Calculated properties

Within r2SCAN, NaLiPaS3 in P21/m is found to have an electron effective mass along the a axis of 8.7 m_0 and an electron effective mass me* along the b direction of 25 m_0.

Within r2SCAN+rVV10, rhombohedral Cs5PtBi2 in R-3m is found to have a calculated band gap in the presence of spin-orbit coupling of 0.16 eV.

Within r2SCAN, orthorhombic PdAgAu14 in Amm2 is found to have a D(EF) with spin-orbit interaction of 0.39 per eV per atom.

Within r2SCAN, Ba4O3F2 in C2/m is found to have a Bader volume averaged over Ba sites of 26.0 Å³, a Bader volume averaged over O sites of 19.1 Å³ and a Bader volume averaged over F sites of 17.8 Å³.

Within HSE06, rhombohedral Rb3Ac3PaSe8 in R-3m is found to have a calculated electronic band gap of 2.22 eV.

triclinic Sb11S18 in P1 was studied in r2SCAN+rVV10, where its D(EF) with spin-orbit interaction equals 0.20 per eV per atom.

Within r2SCAN+rVV10, tetragonal ThSb2 in P4/nmm is found to have a reflectance trough wavelength of 670 nm and a dip reflectivity R_dip of 41 %.

Within r2SCAN+rVV10, GaCrSe3 in Cmc21 is found to have a bulk modulus of 41 GPa.

monoclinic La4CN in P2/m was studied in r2SCAN+rVV10, where its single-crystal elastic constant C46 equals 1.0 GPa.

Within r2SCAN, Sc4P3 in R-3m is found to have a bare intraband plasma frequency ħω_p of 2.44 eV, a smallest principal Drude plasma energy ħω_p of 0.99 eV, a lowest volume plasmon energy Ep of 16.85 eV, a percentage of solar radiation absorbed by an opaque slab of 55 %, a luminous transmittance of a 10 nm thick film of 47 % and a width of the photon-energy range with hyperbolic dispersion of 0.09 eV.

ZrFeZn in Imma was studied in r2SCAN, where its net spin moment equals 0.47 Bohr magnetons per atom.

Within r2SCAN, trigonal Sr2MgZn6 in P-3m1 is found to have a bare intraband plasma frequency ħω_p of 5.05 eV, a smallest principal Drude plasma energy ħω_p of 4.45 eV, a lowest volume plasmon energy Ep of 10.65 eV, a quasi-static Q_LSPR (−ε1/ε2) at 633 nm of 1.4, a percentage of solar radiation absorbed by an opaque slab of 23 % and a luminous transmittance of a 10 nm thick film of 31 %.